Simulation summary

DFT (r2SCAN) predicts that ZnBeSe$_{2}$ [Cm] (remark: signs depend on the cell's orientation) has a d$_{11}$ (SHG) of 10.9 pm/V, a d$_{32}$ (SHG) of -8.76 pm/V, a d$_{13}$ (SHG) of -6.92 pm/V, a d$_{33}$ (SHG) of 6.21 pm/V, a d$_{31}$ (SHG) of 4.73 pm/V and a d$_{12}$ (SHG) of -4.43 pm/V.
DFT (r2SCAN) gives AcOBr [P4/nmm] (at 600 K) a median v$_{g}$ (heat carriers, highest-κ direction) of 1.6 km s⁻¹ and a median relaxation time τ of the heat carriers in the direction of maximum thermal conductivity of 4.9 ps.
DFT (r2SCAN) gives BaCr$_{2}$S$_{4}$ [Pmmn] a mean on-site interatomic force constant (IFC) for Ba of 75 N/m, a mean on-site interatomic force constant (IFC) for Cr of 185 N/m and a mean on-site interatomic force constant (IFC) for S of 128 N/m.
DFT (r2SCAN) gives Sc$_{6}$IrTe$_{2}$ [P-62m] a bulk modulus B of 78 GPa.